DFT results

Compound & Space group & Case & Method & Remark & Result \\
\hline
wurtzite AlN & - & Mg-on-Al substitution complexed with a Si-on-Al substitution, charge 0, atom: Mg with 4 N at 2.01 to 2.07 Å, part of the defect & r2SCAN ΔSCF & such values missed their lab check, which had only other elements; the frozen core may make Mg's shifts 10 to 20% too large & core-level Mg 2p binding-energy shift (relative to Mg on Al's site at charge -1) 0.65 eV; initial-state part of the Mg 2p shift (relative to Mg on Al's site at charge -1) 0.63 eV; final-state (screening) part of the Mg 2p shift (relative to Mg on Al's site at charge -1) 0.02 eV \\
monoclinic ZrO2 & P21/c & Hf on Zr's site next to Mg on Zr's site, charge 0, atom: Mg with 7 O at 2.03 to 2.35 Å, part of the defect & HSE06 ΔSCF on r2SCAN geometries & such values missed their lab check, which had only other elements; the frozen core may make Mg's shifts 10 to 20% too large & core-level Mg 2p binding-energy shift (relative to Mg on Zr's site at charge -2) 0.48 eV \\